* C2H4 on Al/Ni-terminated NiAl(110): rev-vdW-DF2 closest C(ads)–Ni(surf) contact 2.10 Å, C–H bond length in the adsorbate 1.09 Å, intra-adsorbate C–C bond length 1.41 Å
* adsorbed CH2C(C)NCHC on Ni(111): rev-vdW-DF2 closest C(ads)–Ni(surf) contact 1.83 Å, longest intra-adsorbate C-C bond length 1.47 Å, longest C-H bond length in the adsorbate 1.12 Å, longest C-N bond length in the adsorbate 1.38 Å